Computed values

## wurtzite zinc sulfide (P63mc, #186), -1% biaxial strain in the (11-20) plane
HSE06@PBE results
computed band gap: 3.53 eV
observed: unstrained ZnS (2H, P63mc): band gap 3.91 eV (2 K, gap at Gamma)